DFT results

Calculations on GaLiSeS (Cc) with r2SCAN shifted to the HSE06 gap yield a static refractive index n(0) of 2.24, an ε_inf of 5.03, a refractive index at 589 nm of 2.34, a static electronic birefringence of 0.040, an optical anisotropy Δn (589 nm) of 0.051 and an Abbe number Vd of 17.